formula  theory  result
TiN on 2.1 nm HfO2 and 0.7 nm SiO2, cap plane with 1 Al and 2 Zr, oxygen plane with 3 vacant, contact plane with 4 vacant  Ours   (LDA)  threshold voltage 0.387 V; log10 of the gate leakage -5.72 A/cm²; channel charge 4.34 10¹²/cm²; effective work function 4.60 eV; work of separation 10.1 J/m²
TaC/HfO2/SiO2 interface model with HfO2 and SiO2 thicknesses of 1.2 and 0.4 nm, 1 Ta in its cap plane and 3 C in its oxygen plane  Ours   (LDA)  threshold voltage 0.143 V; channel charge 13.5 10¹²/cm²; effective work function 4.33 eV; work of separation 9.10 J/m²